Compound, Symmetry, Functional, Result
orthorhombic AgGaO2, "Pna21, #33", r2SCAN, mean phonon frequency (Ag) 74 cm-1; mean phonon frequency (Ga) 245 cm-1; mean phonon frequency (O) 440 cm-1
monoclinic NH4Gd(C2O4)2·H2O, "P2/c, #13", r2SCAN+rVV10, mean phonon frequency (N) 591 cm-1; mean phonon frequency (H) 1710 cm-1; mean phonon frequency (Gd) 142 cm-1; mean phonon frequency (C) 968 cm-1; mean phonon frequency (O) 498 cm-1